| compound | symmetry | case | method | remark | result |
|---|---|---|---|---|---|
| a-SiO2 slab with 4.1 surface OH per nm² | - | MoCl5 adsorbed on a full inhibitor layer of ethanol (bound by EtOH + OH* → C2H5O* + H2O; 3.4 per nm²), 1.45 nm² surface unit cell, gas-phase pressure of 10 Pa | transition-state theory on rev-vdW-DF2//r²SCAN+rVV10 | not checked against measurements; one patch of a glass that a learned potential made; the slab has a lower form; with estimated vibrations | log10(θ) at adsorption-desorption equilibrium for the intact molecule, 400 °C, reactions ignored -9.4 |
| aqueous half-reaction [WO(OH)3(H2O)2] + H⁺ + e⁻ ⇌ [W(OH)4(H2O)2] | - | - | ωB97M-V/SMD//B3LYP-D4 with 12 explicit outer waters | the method's mean absolute error on like measurements is 0.19 V | standard half-cell reduction potential versus SHE -0.83 V |
| baddeleyite-type HfO2 | - | complex of a Sr substitutional on Hf and a H interstitial defect (Sr_Hf–H_i), spin-polarized, total moment 1 μB at charge state 0 and 0 μB at charge state -1 | DD-r²SCAN | one charge is never the lowest (negative U); such values missed their lab check | effective vibrational energy ħΩ of the charge 0 state along the 0/-1 configuration coordinate 28 meV; E(q = -1, Req of q = 0) − E(q = -1, Req of q = -1) 1.69 eV; mean number of phonons emitted (Huang–Rhys factor) on relaxing in charge state -1 from the charge 0 geometry 51; effective vibrational energy ħΩ of the charge -1 state along the 0/-1 configuration coordinate 29 meV; emission FWHM at 0 K for electron capture in charge state 0 0.63 eV |
| RhAl | Pm-3m | freestanding nanowire (growth direction [110], diameter 1.2 nm), modeled as a periodic Al18Rh18 cell of 36 atoms | PBEsol on rescaled r²SCAN geometries | not checked against measurements | energy per atom relative to the bulk crystal at 0 K 0.724 eV per atom; excess energy per unit nominal surface area at 0 K 2.64 J/m^2 |
| Ni2B | I4/mcm | (001)-oriented single crystal, current direction [100], completely diffuse boundary scattering at the surfaces | r²SCAN + a Boltzmann size-effect model | not checked against measurements; its bulk resistivity comes from a calculation that missed its lab check | ρ(295 K) of a square wire, w = h = 5 nm 21.0 μΩ cm; ρ(295 K) of a square wire, w = h = 10 nm 15.5 μΩ cm; ρ(295 K) of a square wire, w = h = 20 nm 12.6 μΩ cm |
| diamond cubic Si | Fd-3m | interstitial Ir, net spin 0 μB at charge +1 and 1 μB at charge 0 | HISS | the spin is unsure; such values missed their lab check | E(q = +1, Req of q = 0) − E(q = +1, Req of q = +1) 0.14 eV; mean number of phonons emitted (Huang–Rhys factor) on relaxing in charge state +1 from the charge 0 geometry 8.1; effective vibrational energy ħΩ of the charge +1 state along the +1/0 configuration coordinate 17 meV; E(q = 0, Req of q = +1) − E(q = 0, Req of q = 0) 0.13 eV; mean number of phonons emitted (Huang–Rhys factor) on relaxing in charge state 0 from the charge +1 geometry 9.0; effective vibrational energy ħΩ of the charge 0 state along the +1/0 configuration coordinate 14 meV |
| amorphous indium gallium zinc oxide with an atomic ratio of In:Ga:Zn = 1:3:2 | - | O atom (bonded to 2 Ga and 1 Zn; 3.16 Å from the defect) at interstitial H (charge +1; as a hydroxyl; nearest metals Zn at 2.4 Å, In at 2.5 Å, In at 2.8 Å, Ga at 2.9 Å and Zn at 2.9 Å) | r2SCAN | not checked against measurements; a learned potential made the glass; without the cell's charged background, about 0.2 eV higher per unit of positive charge; with the core hole its sign may differ | initial-state O 1s core-level binding energy shift relative to the O average in the defect-free film -0.31 eV; initial-state chemical shift of the O 1s XPS binding energy from the same atom's defect-free value 0.03 eV |
| reaction of adsorbed TiH(CH3)Cl2 with adsorbed H to form adsorbed Ti(CH3)Cl2 and adsorbed H2 on the Al-terminated (110) facet of Al3Ti | - | - | rev-vdW-DF2 | this method puts whole depositions too far uphill | ΔE_rxn (species adsorbed separately) 0.66 eV |
| the aqueous cleavage of the Si-O bond of Si(OH)3-OSiH3 (a cluster model of SiO2) by H3PO4 | - | 3 further explicit waters, etchant at 1 mol/L, associative path | r²SCAN-D4/SMD//B3LYP-D4 | this method missed its lab check; in ωB97M-V/SMD it lies below a neighboring minimum, so is no barrier from that side | ΔG(separated reactants → TS2) at 25 °C (H transfer) 56.1 kJ mol⁻¹; Gibbs free energy of TS3 (Si-O bond cleavage) relative to the separated reactants at 25 °C 65.3 kJ mol⁻¹ |
| gas-phase reaction Al(CH3CH(CH2)CH3)2(EtCp) → Al(EtCp) + CH3CH(CH3)CH2CH2CH(CH3)CH3 | - | - | r²SCAN-D4//PBE0-D3(BJ) | not checked against measurements | molar reaction enthalpy at 298 K 49.7 kJ mol⁻¹ |
| InGaZnO4 with an amorphous structure | - | O atom (neighbours Ga at 1.85 Å (which has 4 O), Ga at 1.86 Å (4 O), In at 2.13 Å (4 O); 2.95 Å from the defect) at an O vacancy (charge 0; the missing O was bonded to 3 In and 1 Ga; nearest metals In at 1.5 Å, In at 2.1 Å, Ga at 2.5 Å, In at 2.8 Å and Ga at 3.5 Å) | LAK on r²SCAN geometries | such values missed their lab check; a learned potential made the glass | C_Q(¹⁷O) 6.05 MHz; ηQ 0.39 |
| SiGe (F-43m) with 6.25% of the Ge atoms replaced by Al (1.5×10²¹ cm⁻³) | - | neutral dopants arranged periodically in an ordered alloy, fixed undoped r2SCAN cell, without spin-orbit interaction | HSE06 on r²SCAN geometries | not checked against measurements | distance of the Fermi level below the top of the valence band when as many holes are added to the undoped host's rigid bands 0.446 eV; DOS at the Fermi level in the rigid-band approximation (undoped host, same hole density) 5.4e+21 per eV per cm³ |
| cubic diamond (C) | - | complex of a substitutional Al atom and a H interstitial defect (Al_C–H_i), ground-state structure at each charge state q | r2SCAN | the pair may not be bound | minimum principal component of the elastic dipole tensor, charge state -2, Fermi level at the valence band maximum (positive for expansion) 30.2 eV; middle principal elastic dipole moment at charge -2, Fermi level at VBM (sign convention: positive expands the crystal) 34.4 eV; largest principal elastic dipole component, q = -2, Fermi level referenced to and set at the VBM (positive sign for lattice dilation) 70.6 eV |
| pristine molybdenum (110) substrate | - | C atom (bonded to 3 H and C) of intact adsorbed EtI, at a coverage of 0.89/nm² | r²SCAN+rVV10 | at best metastable, as a reacted form is lower | distance from C to its nearest bonded H neighbour 1.09 Å; longest C–H bond length 1.11 Å; bonded C–C distance 1.49 Å; z coordinate relative to the highest non-hydrogen atom of the slab without adsorbate 3.3 Å |
| CuAl2 | I4/mcm | Cr substitutional on Cu (Cr_Cu) | RPBE on r²SCAN geometries | not checked against measurements | Cr impurity formation energy, referenced to bulk Cr and bulk Cu 0.91 eV |
| a-InGaO (In:Ga = 1:1) | - | O atom (bonded to 1 In and 2 Ga at 1.83 to 2.23 Å), defect-free, melt-quenched sample 2 | r²SCAN with semicore states | such values missed their lab check; a learned potential made the glass | C_Q(¹⁷O) 6.56 MHz |
| Si–O bond cleavage in Si(OSiH3)(OH)2-OSiH3 (a cluster model of SiO2) by HF in aqueous solution | - | 1 further explicit water, etchant at 1 mol/L, associative path | ωB97M-V/SMD//B3LYP-D4 | this method missed its lab check; the change with temperature is unreliable | largest free energy barrier at 80 °C measured from the reactants or any preceding minimum 87.6 kJ mol⁻¹; common logarithm of the transition-state theory (TST) rate per bond per second in 1 molar etchant at 80 °C -0.1 |
| monoclinic ZrO2 | P21/c | vacancy of O next to a vacancy of Zr, charge -1, spin 1/2, on the O site with 3 Zr at a mean 2.09 Å, about C1 symmetry, nucleus: O with 3 Zr at 2.06 to 2.17 Å, 2.6 Å from the atom with the most spin | HSE06 | this charge is never the stable one | net p-electron spin within the atom's projector augmented-wave sphere 0.038 electrons |
| e + W(O)H2 → H + W(O)H+ + 2e (dissociative ionization, gas phase) | - | - | PBE0-D3(BJ)//ωB97X-D3(BJ) | not checked against measurements | thermodynamic threshold energy at 0 K 11.15 eV |
| Zr_Ti substitutional defect at the 180° DW on (100) in tetragonal BaTiO3 | - | a, b lattice-matched to SrTiO3, defect charge 0 e, position (0.5, 0.5, 0.5) in fractions of the non-polar parent unit cell, 1 defect/65 Å² of domain wall, wall constrained to stay flat while moving | r²SCAN+rVV10 | not checked against measurements | domain-wall step barrier through the defect, easier direction 0.171 eV; migration barrier for the domain-wall step through the defect, harder direction 0.171 eV; maximum cumulative energy rise as the domain wall passes the defect, easier direction 0.324 eV; overall activation energy for the domain wall to cross the defect, harder direction 0.324 eV; domain-wall motion barrier without the defect, for the same wall area 0.296 eV |
| amorphous indium gallium zinc oxide with an atomic ratio of In:Ga:Zn = 3:1:2 | - | O atom (bonded to 2 In and 1 Zn; 2.56 Å from the defect) at an O vacancy (charge +2; the missing O was bonded to 3 In; nearest metals In at 2.1 Å, In at 2.2 Å, In at 2.6 Å, In at 2.7 Å and Zn at 3.6 Å) | HSE06 on r²SCAN geometries | such values missed their lab check; a learned potential made the glass | C_Q(¹⁷O) 5.33 MHz |
| beta-Si3N4 | P63/m | interstitial O, net spin 0 μB at charge 0 and 1 μB at charge -1 | HISS | one charge is never the lowest (negative U); this method missed its lab check | acceptor level (0/-) above Ev 3.04 eV; acceptor level (0/-) below Ec 3.58 eV |
| NiSi | Pnma | S interstitial defect (S_i) | PBEsol | not checked against measurements; a host atom left its site as it relaxed | formation energy relative to the most stable S site in the extreme Ni-rich limit, where a native defect has zero formation energy 3.40 eV; formation energy relative to the most stable S site in the extreme Si-rich limit, where a native defect has zero formation energy 1.84 eV; formation energy above that of the most favorable S site, for chemical potentials at the middle of their allowed range 2.36 eV |
| clean (111) surface of copper | - | reaction Ru(tmm)(CO)3 → Ru(tmm)(CO)2* + CO* (Ru(tmm)(CO)3 = tricarbonyl(trimethylenemethane)ruthenium) at a full inhibitor layer of methanesulfonic acid (bound by MeSO3H → CH3SO3* + ½ H2; 5.4 per nm²), less one molecule per cell,, 1.48 nm² surface unit cell, gas-phase pressure of 10 Pa | transition-state theory on rev-vdW-DF2//r²SCAN+rVV10 | not checked against measurements; from a constrained structure, not a true saddle; the inhibitors move aside, over an unknown barrier; the product can fall back, so it assumes a further step that takes 1 s; the reference layer relaxed to a lower form; with estimated vibrations | log10(net TOF / s⁻¹) at 150 °C, without competing reactions -22.2; log10(net TOF / s⁻¹) at 250 °C, without competing reactions -19.0; log10(net TOF / s⁻¹) at 350 °C, without competing reactions -18.0 |
| the reaction SiCl2F2* → SiCl2F* + F* on Ru/Si-terminated CsCl-type RuSi(110) | - | - | RPBE//rev-vdW-DF2 | DFT didn't follow the whole path; the reactant is unbound in this method, so this means little | activation energy from the adsorbed reactant 1.22 eV |
| pristine cobalt (0001) substrate | - | C atom (bonded to 3 H and N; one of 2 alike) of intact adsorbed SiMe3(NMe2), at a coverage of 1.19/nm² | r²SCAN ΔSCF on r²SCAN+rVV10 geometries | not checked against measurements | C 1s BE shift from C attached to 3 H and one N in TMSDMA vapor, after addition of the adsorbate-free substrate's work function -0.62 eV; C 1s core-electron binding-energy shift excluding final-state screening, relative to C coordinated by 3 H and N in gas-phase SiMe₃(NMe₂), once the work function of the surface without adsorbates is added 1.71 eV; electronic relaxation component of the C 1s core-electron binding energy (CEBE) shift from C coordinated by 3 H and one N in gas-phase N,N-dimethyltrimethylsilylamine, corrected by adding the adsorbate-free substrate's work function -2.33 eV |
| CH2C(CH)O on Rh(111) | - | - | rev-vdW-DF2 | - | shortest C–Rh bond length between adsorbate and surface 1.97 Å; shortest O–Rh bond length between adsorbate and surface 2.05 Å; longest carbon-hydrogen bond length in the adsorbate 1.11 Å; max. C-C bond length (adsorbate) 1.48 Å; internal C-O bond length of the adsorbate 1.32 Å |
| gas-phase reaction [AlEtCl2]2 → 2 AlEtCl2 | - | - | CCSD(T)//PBE0-D3(BJ) | - | dissociation enthalpy at 298 K 129.8 kJ mol⁻¹ |
| the reaction Pt(PF3)3* → Pt(PF3)2* + PF3* on Si-terminated PtSi(011) (axes b < a < c) | - | - | optB88-vdW//rev-vdW-DF2 | this method puts whole depositions too far uphill | ΔE_rxn (species adsorbed separately) -0.27 eV |
| CH2C(CH2)NCHC(ads) → CH2C(CH2)N(ads) + CHC(ads) on NiSi2(111) with Si termination | - | - | rev-vdW-DF2 | - | C-N separation at the saddle point for the dissociating bond 2.22 Å; imaginary frequency of the transition state (magnitude, rigid slab) 360 cm⁻¹; transition-state net Bader charge of the adsorbate -2.63 e; ZPE correction to Ea,fwd -0.11 eV |
| hydroxyl-covered (0001) face of alpha-Al2O3 with 15.3 bridged OH groups/nm² | - | band of the bend of OH bonded to two Al (mixed with the rock of CH3 bonded to Si; the lower in wavenumber of 2 such; 2 modes per cell) at the reacting site after the step O-H* + SiMe2(NMe2)2 → O-SiMe2(NMe2)* + HNMe2, computational cell 1.4 nm² in area | rev-vdW-DF2 | such values missed their lab check in r2SCAN+rVV10; the product may have lower forms; less sure, as it couples to atoms that were held | mean harmonic wavenumber weighted by IR intensity 826 cm⁻¹ |
| amorphous indium gallium zinc oxide with an atomic ratio of In:Ga:Zn = 2:1:1 | - | O atom (bonded to 2 In and 1 Ga; 2.61 Å from the defect) at an O vacancy (charge +2; the missing O was bonded to 2 In and 2 Zn; nearest metals Zn at 1.8 Å, Zn at 2.1 Å, In at 2.3 Å, In at 2.7 Å and Ga at 3.3 Å) | LAK on r²SCAN geometries | such values missed their lab check; a learned potential made the glass; includes a lasting rearrangement of the glass | C_Q(¹⁷O) 5.50 MHz |